Calculated properties

1. KFeH4P4O14 (P-1): r2SCAN+U+rVV10 shifted to the HSE06 gap refractive index at 589 nm (at 15° from b) 1.60, refractive index at 589 nm (at 43° from a) 1.64, refractive index at 589 nm (at 45° from c) 1.65